{"compound": "Bi1 Sb1 Se1 Te2", "system": "2D form", "method": "HSE06@PBE", "remark": "doubtful", "electron affinity [eV]": 4.40}
{"compound": "GaTe", "system": "sheet, on the lattice of GaSe", "method": "PBE0@PBE", "electron affinity [eV]": 3.09}